When a substrate-free HfO2 film with a thickness of 5 cation layers, cut parallel to the (111) plane of the polar Pca21 crystal (Ps along c, 1×2 surface mesh, O²⁻ added to and removed from the positive and negative faces respectively, 1 each per 90 Å² cell) is calculated with r2SCAN+rVV10 (remark: not checked against measurements; the k-mesh can miss a band edge), the ionisation potential at the positive polar surface is 6.96 eV, the IE of the P⁻ face is 6.71 eV, the electron affinity (EA) on the face with positive polarisation charge is 2.50 eV, the electron affinity of the negative polar surface is 2.26 eV and the computed band gap (counting any surface states) is 4.5 eV.
When a freestanding (001)-oriented tetragonal ZrO2 (P42/nmc) thin film with a thickness of 8 cation layers (Miller indices refer to a 3.6 × 3.6 × 5.2 Å cell, 2 O per 26 Å² cell on each surface replaced by 2 F each) is calculated with r2SCAN+rVV10 (remark: not checked against measurements; the film left that phase as it relaxed, and what it became depends on the search; the k-mesh can miss a band edge), the two-surface average ionization energy (IE) is 8.60 eV, the electron affinity averaged over both surfaces is 4.13 eV and the computed band gap (counting any surface states) is 4.5 eV.
We ran HSE06 on r2SCAN+rVV10 geometries on an m-Hf0.5Zr0.5O2 (010) slab in vacuum (P21/c, 6 cation layers) (alternating planes of hafnium and zirconium, subjected to a biaxial strain of -3%, pristine surfaces) (remark: this method missed its lab check; the k-mesh can miss a band edge) and found that its bulk-referenced IP of the surface with the higher vacuum energy is 9.15 eV and its IP (bulk VBM, lower-vacuum-level side) is 9.11 eV.